{"compound": "Si dangling bond (backed by two O and one Si) with added S near the interface of SiO2 on Si(110)", "system": "1.4 Å deep in a-SiO2, measured from interface 1", "method": "HISS", "remark": "one site in one model; the site was built around H, so may be tight; a lower structure may be missing; the passivant also bonds to other atoms; not checked against measurements", "passivation reaction energy (negative if exothermic) exchanging atoms with orthorhombic S8 (Fermi level at mid-gap of Si) [eV]": -0.88, "defect passivation reaction energy from H2S evolving H2, exothermic negative, EF at midgap of Si [eV]": -0.38}
{"compound": "Si-rich a-SiN:H with 13 at.% H (Si52N56H16 model)", "system": "reaction Si-H + HCl → Si-Cl + H2 of one molecule with one Si-H bond, attack at Si bearing 1 H and 3 N, leaving H attached to 1 Si, at one 1.48 Å bond selected for a low-energy TS", "method": "rev-vdW-DF2 on r2SCAN+rVV10 geometries", "remark": "the same calculation in r2SCAN+rVV10 missed its lab check on reaction energies; the glass is a bond-switching model", "energy of reaction (referenced to the free gas and pristine glass, with the byproduct desorbed to the gas phase, negative when favorable) [eV]": -0.76}
{"compound": "elementary step HCl* → Cl* + H* on the (110) surface of CoAl terminated by both Al and Co, pre-covered with 7.7 Cl per nm²", "system": "lateral cell area: 0.91 nm²", "method": "optB88-vdW//rev-vdW-DF2", "remark": "the same calculation in rev-vdW-DF2 missed its lab check on clean surfaces' barriers; the saddle is mainly another motion than the bond's breaking; the clean surface's value is doubtful", "change in transition-state energy from the clean surface, with both energies relative to the gas [eV]": 0.26}
{"compound": "elementary step Si2H6* → SiH3SiH2* + H* on NiSi(111) (Ni/Si termination, PF3 precoverage 2.6 nm⁻²)", "system": "lateral cell area: 1.16 nm²", "method": "rev-vdW-DF2", "remark": "this method missed its lab check on clean surfaces' barriers; the layer rearranges into a higher form than its reference, and a lower one may exist; it binds differently on the clean surface; the clean surface's value is doubtful", "change in transition-state energy from the clean surface, with both energies relative to the gas [eV]": 0.48}
{"compound": "Mn substitutionals on Si sites at the (101) TB in C54 TiSi2", "system": "1.24 solute atoms nm⁻², cell setting with a shortest and c longest", "method": "DFT-LDA", "magnetic moment of the Mn impurity [μB]": 2.40}
{"compound": "interstitial-type H defect near the boundary of non-crystalline HfO2 on non-crystalline In2O3", "system": "z = 4.9 Å into a-In2O3 (z = 0 at interface 1), nearest bonded atoms 1 O at q = +1 and 1 In at q = -1", "method": "HISS", "remark": "one site in one model; one charge is only metastable; the same calculation in HSE06 missed its lab check", "defect level (+1/-1) above EV of a-In2O3 [eV]": 4.49}
{"compound": "zinc-blende GaAs", "space_group": "F-43m", "system": "As on Ga's site next to a vacancy of Ga, charge -2, spin 1/2, about Cs symmetry, nucleus: As with 3 Ga at 2.47 to 2.51 Å and 1 As at 2.54 Å, 4.19 Å from the atom with the most spin, mean of 2 alike", "method": "HSE", "remark": "the isotropic part lacks core polarization; in a test radical the isotropic part was over 25% off the all-electron value", "isotropic hyperfine coupling to arsenic-75 [MHz]": 177, "axial hyperfine interaction parameter b for ⁷⁵As (where A∥ = a + 2b) [MHz]": 47.9}
{"compound": "a-SiO2 surface at a coverage of 4.1 OH/nm²", "system": "band of the symmetric C-H stretch of CH3 bonded to C (mixed with the antisymmetric C-H stretch of CH2 bonded to C and N; the higher in wavenumber of 2 such; one mode per cell) at the reacting site before the step (O)2Hf(NEtMe)2* + H2O → (O)2Hf(NEtMe)(OH)* + HNEtMe (earlier: Hf(NEtMe)4 binds at O-H and loses NEtMe as HNEtMe, then the grafted group loses NEtMe as HNEtMe to another O-H), A_cell = 1.5 nm²", "method": "GGA-PBEsol", "remark": "not checked against measurements; one small patch, and a learned potential made the glass", "surface-normal component of the infrared intensity per cell [km/mol]": 10}
{"compound": "zinc-blende InP", "space_group": "F-43m", "system": "P on In's site next to S on P's site, charge +1, atom: P with 3 P at 2.25 Å, part of the defect", "method": "r2SCAN ΔSCF", "remark": "such values missed their lab check, which had only other elements; one k-point can split like atoms by about 0.3 eV", "P 2p binding energy shift with respect to the pristine bulk [eV]": 1.90, "initial-state component of the phosphorus 2p XPS chemical shift, referenced to the defect-free host [eV]": 1.60, "final-state term of the P 2p CLS (referenced to the defect-free bulk) [eV]": 0.30}
{"compound": "OH⁻-induced splitting of In(OH)2(H2O)-OIn(OH)2(H2O) (In2O3 model cluster) at its In–O bond under aqueous conditions", "system": "hydrolysis reaction, 3 additional explicit waters, etchant concentration 1 mol/L", "method": "LC-ωPBE-D3(BJ)/SMD//B3LYP-D4", "remark": "this method missed its lab check; the change with temperature is unreliable; the metal has fewer neighbors than in many solids, so may react far more easily than its film; the metal may hold too few waters; ωB97M-V's barriers on metals are below measured ones; forms with a further bridge, which can be much lower, were left out", "log10 of the Eyring rate constant per bond (s⁻¹) at 80 °C and 1 M etchant": 8.9}
{"compound": "gas-phase abstraction Ni(N,N,N',N'-tetramethylethylenediamine)Cl2 + F → Ni(CH3N(CH3)CH2CHN(CH3)CH3)Cl2 + HF", "system": "tmeda: tetramethylethylenediamine", "method": "r2SCAN-D4//ωB97X-D3(BJ)", "remark": "the same calculation in ωB97M-V missed its lab check on transition metals' reaction enthalpies; spin-contaminated", "molar reaction enthalpy ΔrH at T = 298 K [kJ mol⁻¹]": -227.6}
{"compound": "monoclinic HfO2", "space_group": "P21/c", "system": "Y on Hf's site next to interstitial Cu, in its lowest form at each charge", "method": "DD-r2SCAN", "remark": "not checked against measurements", "(+2/+1) defect level above the top of the valence band [eV]": 1.19, "pressure coefficient of ε(+2/+1) − EV [meV/GPa]": 0, "d[EC − ε(+2/+1)]/dP [meV/GPa]": 8}
{"compound": "SiO2-covered 4H-SiC(1-100)", "system": "Si atom (bonded to 2 O at 1.64 to 1.66 Å, 1 C at 1.87 Å and 1 Si at 2.51 Å; 1.5 Å from the defect's centre; 0.4 Å into the amorphous SiO2 from the interface) at an O vacancy (charge 0; 0.3 Å into the amorphous SiO2 from the interface) in a stack", "method": "PBEsol ΔSCF on HSE06 geometries", "remark": "atoms' shifts narrowly missed their lab check; one small model of the interface; the frozen core made Si's shifts 12% too large in test molecules; includes this model's interface dipole", "Si 2p CLS vs. the mean BE inside defect-free 4H-SiC [eV]": 0.81, "initial-state contribution to the Si 2p core-level shift relative to the mean line position inside defect-free 4H-SiC [eV]": 0.54, "final-state contribution to the Si 2p core-level shift relative to the mean line inside defect-free 4H-SiC [eV]": 0.27}
{"compound": "4H-SiC", "system": "Ti_{Si}–H_{i} complex, 4H polytype, charge +1, on the Si site with 4 C at 1.88 to 1.89 Å, atom: C with 1 H at 1.08 Å and 3 Si at 1.87 Å, 1.1 Å from the defect", "method": "r2SCAN ΔSCF", "remark": "such values missed their lab check; it made C-H's shift too negative", "carbon 1s core-electron binding energy minus its value at the same site in the defect-free lattice [eV]": 0.83, "C 1s core-level binding energy shift relative to the average over C sites in the perfect crystal [eV]": 0.86}
{"compound": "orthorhombic Hf0.5Zr0.5O2 capacitor with TiN(111) electrodes and an excess of 5.6 oxygen atoms per nm²", "system": "Hf atom (bonded to 6 O at 2.00 to 2.28 Å; 2.1 Å from the defect's centre; 2.8 Å into the orthorhombic Hf0.5Zr0.5O2 from the electrode's outer plane that the polarization points towards) at an O vacancy (3.9 Å into the orthorhombic Hf0.5Zr0.5O2 from the electrode's outer plane that the polarization points towards) in a stack", "method": "r2SCAN ΔSCF", "remark": "atoms' shifts narrowly missed their lab check; one small model of the interface; the oxide has a head-to-head domain wall; without the defect, a final state screened by an electron from the metal, up to 1 eV under the poorly screened one; a final state screened by an electron from the metal, up to 1 eV under the poorly screened one; the frozen core made Hf's shifts 21% too large in test molecules", "Hf 4f core-level shift (CLS) referenced to the same atom in the defect-free cell [eV]": -0.61}
{"compound": "oxidative attack of H2O2 on the Si–Si bond of SiF3–SiH2OH (a cluster representing silicon) in water", "system": "stepwise oxidative pathway, 1 M etchant, 3 added explicit waters", "method": "PBE0-D3(BJ)/SMD//B3LYP-D4", "remark": "this method missed its lab check; the change with temperature is unreliable", "log10 of the Eyring rate constant per bond (s⁻¹) at 80 °C and 1 M etchant": 6.3}
{"compound": "Ti-decorated Σ11 (332)[1-10] STGB of FCC Cu", "system": "substitutional solute on the Cu site, 0.83 atoms nm⁻²", "method": "PBEsol + Landauer transport", "remark": "the same calculation in r2SCAN missed its lab check on pure metals' clean boundaries; may not be converged", "solute contribution to the specific grain boundary resistance [fΩ m²]": 0.103, "areal resistance [fΩ m²]": 0.284, "mean reflection coefficient for electrons [%]": 24.2, "Landauer conductance per unit area [×10¹⁵ S/m²]": 0.8505}
{"compound": "antipolar orthorhombic Hf0.5Zr0.5O2 (space group Pbca) in which lanthanum substitutes for 6.25% of the cations and chlorine for 3.12% of the anions", "system": "cell and ions relaxed to zero stress, single Hf15Zr15La2O62Cl2 SQS cell", "method": "r2SCAN+rVV10", "remark": "not checked against measurements", "shortest pseudocubic lattice parameter [Å]": 5.077, "median of the three pseudocubic lattice parameters [Å]": 5.133, "largest of the three pseudocubic cell lengths [Å]": 5.306}
{"compound": "Ir", "space_group": "Fm-3m, no. 225", "system": "cleavage fracture on a (111) plane decorated with Ga_Ir substitutional defects, 3.91 Ga atoms/nm² (1 per 4 primitive surface cells), charge-neutral supercell, cleaved between atomic layers 2.22 Å apart", "method": "r2SCAN+rVV10 on r2SCAN geometries", "remark": "not checked against measurements", "relaxed cleavage energy (sum over both faces) [J/m^2]": 5.51}
{"compound": "MgO", "space_group": "Fm-3m", "system": "Ni on Mg's site, net spin 0 μB at charge +2 and 1 μB at charge +1", "method": "HSE", "(+2/+1) defect level above the top of the valence band [eV]": 0.59, "(+2/+1) defect level below the bottom of the conduction band [eV]": 5.95}
{"compound": "hydrogenated amorphous silicon carbonitride (SiCN:H) with 21% H (modelled as Si46N32C26H28)", "system": "reaction Si-C + HCl → Si-Cl + H-C of one molecule with one Si-C bond, at one 1.94 Å bond picked for a low transition state, with the attacked Si bonded to 2 N and 2 C, and the leaving C to 4 Si at angles of 85°, 91° and 134° to the bond", "method": "r2SCAN+rVV10", "remark": "the glass is a bond-switching model; this glass's gap and easiest reactions may be those of defects", "change in zero-point energy on forming the prereaction complex from the gas-phase molecule and the empty glass [eV]": 0.05, "zero-point vibrational energy correction to the reaction energy (isolated molecule and bare glass as reactants) [eV]": 0.16}
{"compound": "reaction AlH(CH3)2* → AlH(CH3)* + CH3* on Al-terminated Al3Ti(110) whose surface already holds 3.6 N(CH3)2 per nm²", "system": "lateral cell area: 1.4 nm²", "method": "r2SCAN+rVV10//rev-vdW-DF2", "remark": "the same calculation in rev-vdW-DF2 missed its lab check on clean surfaces' barriers; the layer rearranges into a higher form than its reference, and a lower one may exist; an adsorbed state may be short-lived; it may split as it lands; the saddle has no imaginary mode on a rigid slab; the top lies below the separated reactants or products", "reaction barrier measured from the adsorbed reactant [eV]": -0.02}
{"compound": "Si(111):F with one F on every top-layer Si atom, plus 3.5 adsorbed F per nm²", "system": "A = 1.15 nm² per surface cell", "method": "rev-vdW-DF2//r2SCAN+rVV10", "remark": "a rebuilt layer, which a real surface needn't reach; r2SCAN+rVV10 missed its lab check on level shifts", "shift of the vacuum level from the unmodified surface, relative to the potential deep in the slab [eV]": -0.28}
{"compound": "diamond(100)-(2×1), with one H on each dimer atom", "system": "etch step (*C)2(*CH)CH + HCl(g) → (*C)(*CH)CHCl + *CH (HCl breaking the C-C back bond), 1.01 nm² cell", "method": "transition-state theory on rev-vdW-DF2//r2SCAN+rVV10", "remark": "r2SCAN+rVV10 missed its lab check on barriers", "log10 of the reaction rate per free site in s⁻¹ from the gas phase at 1 Torr and 25 °C": -61.8, "log10 of the reaction rate per free site in s⁻¹ from the gas phase at 1 Torr and 250 °C": -34.2, "log10 of the reaction rate per free site in s⁻¹ from the gas phase at 1 Torr and 600 °C": -19.5, "log base 10 of the per-second reaction rate constant of the adsorbed species at 25 °C": -55.4}
{"compound": "CoSi2", "space_group": "Fm-3m, no. 225", "system": "argon atoms randomly occupying cobalt lattice sites, c = 5.8/100 per lattice site, or 17% relative to Co sites only, static ions, directional average", "method": "PBEsol + Kubo-Greenwood", "remark": "the lattice partly rebuilt itself on relaxing; a cell changed shape, which a film might not allow", "residual resistivity ρ0 [μΩ·cm]": 258, "ratio of residual resistivity ρ0 to defect content [μΩ cm per % of sites]": 45}
{"compound": "amorphous GaZnO_x (Ga/Zn = 1/5)", "system": "defect-free, melt-quenched sample 4", "method": "r2SCAN ΔSCF", "remark": "such values missed their lab check; a learned potential made the glass", "Δ[EB(O 1s) − EB(Ga 2p)] (mean binding energies, relative to crystalline β-Ga2O3) [eV]": -0.17, "Δ(ΔBE) vs. crystalline ZnO (mean O 1s BE minus mean Zn 2p BE) [eV]": -0.28}
{"compound": "shorted Pt(111)/w-Al0.67Sc0.33N(0001)/Pd(111) stack, listed bottom/film/top", "system": "8 cation planes thick, ordered alloy with zigzag chains of the rarer cation, fcc Pt and fcc Pd strained to fit the film, abrupt single-domain model, polarized away from the top interface", "method": "RPBE on r2SCAN+rVV10 geometries", "remark": "not checked against measurements", "out-of-plane internal field E_int in the film (positive if parallel to the polarization) [MV/cm]": 0.5}
{"compound": "CH3F adsorbate on Al/Cu-terminated θ-phase CuAl2(101)", "method": "detailed balance with unit sticking on r2SCAN+rVV10//rev-vdW-DF2", "remark": "the same calculation in rev-vdW-DF2 missed its lab check on binding energies", "log10 of the desorption rate constant in s⁻¹ at 200 °C": 12.0, "log10 of the desorption rate constant in s⁻¹ at 300 °C": 12.2, "log10 of the desorption rate constant in s⁻¹ at 400 °C": 12.4}
{"compound": "amorphous In-Ga-Zn oxide (In:Ga:Zn = 2:1:3)", "system": "O atom (neighbours In at 2.03 Å (which has 6 O), In at 2.08 Å (5 O), In at 2.08 Å (6 O)), defect-free, quenched sample 4, 1 eV broadening, energy scale calibrated to ZnO's measured peak", "method": "r2SCAN with half a core hole", "remark": "not checked against measurements; a learned potential made the glass", "O K-edge XAS peak cross-section (1st of 2 peaks) [Mb]": 1.16, "σ_peak (O K-edge, 2nd of 2 peaks) [Mb]": 1.05}
{"compound": "clausthalite (PbSe)", "system": "Sn_{Pb}, best-case growth conditions for incorporation, μ_Sn = -0.58 eV and μ_Pb = -0.96 eV with the elemental standard states as zero", "method": "r2SCAN+rVV10 with HSE06 band edges", "remark": "the defect may not keep this charge in a larger cell; not checked against measurements", "charge-state +2 formation energy (EF at the VB maximum) [eV]": 0.55, "charge-state +1 formation energy (EF at the VB maximum) [eV]": 0.39}
{"compound": "GeAsSe", "space_group": "Pnna, no. 52", "system": "Mn_{i}, growth conditions chosen to minimise the dopant's formation energy, Mn chemical potential -1.49 eV referenced to the element", "method": "r2SCAN+rVV10 with HSE06 band edges", "remark": "a lower state may be missing; not checked against measurements", "defect formation energy E^f for a mid-gap Fermi level [eV]": 1.72}
{"compound": "tetragonal (P42/nmc) Hf0.5Zr0.5O2 with Ba on 3.12% of the cation sites and compensating vacancies on 1.56% of the O sites", "system": "clamped to the polar phase's (001) plane at +1% biaxial strain, in its own lowest orientation, one quasi-random Zr16Hf15BaO63 cell", "method": "HSE06 on r2SCAN+rVV10 geometries", "remark": "not checked against measurements; the tetragonal cell is distorted, and is tetragonal only on average", "theoretical E_gap (counting any defect levels) [eV]": 5.73}